[r²SCAN] Li2TiF6 (Fddd): energy of formation = -3.49 eV per atom
[r²SCAN+U+rVV10] KMnBr3 (Pnma): energy of formation = -1.57 eV per atom
[r²SCAN+U] monoclinic Ni4Sb2O9 (Cc): energy of formation = -1.43 eV per atom
[r²SCAN] cubic sodium actinium rhenium oxide NaAc2ReO6 (Fm-3m): energy of formation = -2.71 eV per atom
[r²SCAN] hexagonal Li-Ag compound LiAg (P-6m2): energy of formation = -0.11 eV per atom
[r²SCAN] orthorhombic LiRhSiO4 (Pnma): energy of formation = -2.08 eV per atom
[r²SCANh] monoclinic Ra2SiS4 (C2/m): energy of formation = -1.82 eV per atom
[r²SCAN+U] rhombohedral Pb2NiTeO6 (R-3): energy of formation = -1.29 eV per atom